With rev-vdW-DF2//r2SCAN+rVV10, we obtain for the reaction [C6H5N]H* + Hf(NMe2)4 → [C6H5N]Hf(NMe2)3* + HNMe2 (Hf(NMe2)4 = tetrakis(dimethylamido)hafnium) at a full inhibitor layer of aniline (bound by aniline → C6H6N* + H*; 1.7 per nm²) on adsorbate-free amorphous HfO2 (1.19 nm² periodic slab model) (remark: not checked against measurements; one patch of a glass that a learned potential made) an E_TS − E(separated reactants) of 0.55 eV, an activation energy E_a referenced to the adsorbed state of 1.97 eV, a ΔE_rxn (separated reactants → adsorbed products) of -0.28 eV and a reaction energy between isolated reactants and isolated products of -0.15 eV.

With transition-state theory on rev-vdW-DF2//r2SCAN+rVV10, we obtain for the reaction [C4H9S]* + Y(MeCp)3 → MeCp* + [C4H9S]Y(MeCp)2 (Y(MeCp)3 = tris(methylcyclopentadienyl)yttrium) at a full inhibitor layer of butanethiol (bound by BuSH → C4H9S* + ½ H2; 5.6 per nm²) on clean TiN(100) (1.78 nm² supercell, gas pressure 10 Pa) (remark: not checked against measurements; an inhibitor lifts off the surface, over an unknown barrier; from a constrained structure, not a true saddle; its electronic state is in doubt; the final products' energy is unknown; the reference layer relaxed to a lower form; with estimated vibrations) a log10 of the net rate per site in s⁻¹ at 150 °C, ignoring competing reactions of -58.0, a log10 of the net rate per site in s⁻¹ at 250 °C, ignoring competing reactions of -47.1 and a log10 of the net rate per site in s⁻¹ at 350 °C, ignoring competing reactions of -39.7.

Calculations on the reaction [C8H17O3P]H* + Ru(EtCp)2 → [C8H17O3P]Ru(EtCp)* + EtCpH (Ru(EtCp)2 = bis(ethylcyclopentadienyl)ruthenium) at a full inhibitor layer of octylphosphonic acid (bound by OctPO3H2 → PC8H18O3* + ½ H2; 5.4 per nm²) on bare Cu(111) slab (1.48 nm² periodic slab model) with rev-vdW-DF2//r2SCAN+rVV10 (remark: not checked against measurements; from a constrained structure, not a true saddle) yield an E_TS − E(separated reactants) of 11.26 eV and an activation energy E_a referenced to the adsorbed state of 11.68 eV.

Calculations on the reaction Mo(CO)6 → Mo(CO)5* + CO at a full inhibitor layer of (dimethylamino)dimethyl(octyl)silane (bound by SiMe2(nOct)(NMe2) + H* → SiC10H23* + C2H7N; 2.8 per nm²), less one molecule per cell, on a-SiO2 (4.1 OH/nm²) (1.45 nm² periodic slab model) with rev-vdW-DF2//r2SCAN+rVV10 (remark: not checked against measurements; one patch of a glass that a learned potential made; the reference layer relaxed to a lower form; the slab has a lower form) yield an E_TS − E(separated reactants) of 1.13 eV, an activation energy E_a referenced to the adsorbed state of 1.60 eV, an increase in TS energy caused by the inhibitor, relative to the uninhibited surface, each at its best site of 0.61 eV, a ΔE_rxn (separated reactants → adsorbed products) of 0.55 eV and a reaction energy between isolated reactants and isolated products of 0.67 eV.

Calculations on the reaction Ru(tmm)(CO)3 → Ru(tmm)(CO)2* + CO* (Ru(tmm)(CO)3 = tricarbonyl(trimethylenemethane)ruthenium) at a full inhibitor layer of phenylphosphonic acid (bound by PhPO3H2 → PC6H6O3* + ½ H2; 1.9 per nm²), less one molecule per cell, on bare Ru(0001) slab (1.57 nm² periodic slab model) with r2SCAN+rVV10 (remark: not checked against measurements) yield a ΔE_rxn (separated reactants → adsorbed products) of -4.05 eV.

Calculations on the reaction MoCl5 → MoCl4* + Cl* at a full inhibitor layer of octylphosphonic acid (bound by OctPO3H2 → PC8H18O3* + ½ H2; 5.4 per nm²) on bare W(110) slab (1.48 nm² supercell, gas pressure 10 Pa) with transition-state theory on optB88-vdW//r2SCAN+rVV10 (remark: not checked against measurements; an inhibitor lifts off the surface, over an unknown barrier; each molecule is taken to wait as the bound ion; from a constrained structure, not a true saddle; includes a rearrangement of the surface; the adsorbed precursor is ionized, so this holds only at about one per cell; the inhibitors move aside, over an unknown barrier; the top may be a constrained point on the way into the layer; with estimated vibrations) yield a log10 of the net rate per site in s⁻¹ at 250 °C, ignoring competing reactions of -11.8, a log10 of the net rate per site in s⁻¹ at 400 °C, ignoring competing reactions of -7.6 and a log10 of the net rate per site in s⁻¹ at 550 °C, ignoring competing reactions of -6.5.